{"formula": "fluorinated monoclinic HfO2(-111), with 18.3 F per nm²", "case": "reaction Hf* + F* + H2(g) → HfH* + HF(g) at a top Hf atom (originally bonded to already come out onto the surface, 6.3 Å from its site, and has 6 F), in a rebuilt form of the surface, 1.31 nm² cell", "xc": "rev-vdW-DF2//r2SCAN+rVV10", "remark": "not checked against measurements; the surface has many rebuilt forms, and lower ones may exist; the surface is metastable, as it has a lower form", "ligand uptake energy (negative = exothermic) [eV]": 2.33}
{"formula": "neutral Cs atom interacting with a neutral Pb atom in vacuum", "case": "lowest electronic state found, relative to the separated-atom limit", "xc": "scalar-relativistic r2SCAN", "remark": "not checked against measurements; lacks spin-orbit coupling, which matters here", "interaction energy at a separation of 1.2 Å [eV]": 171.6, "interaction energy at a separation of 1.3 Å [eV]": 117.1, "interaction energy at a separation of 1.4 Å [eV]": 81.34, "interaction energy at a separation of 1.5 Å [eV]": 57.13, "interaction energy at a separation of 1.6 Å [eV]": 40.39, "interaction energy at a separation of 1.8 Å [eV]": 20.30}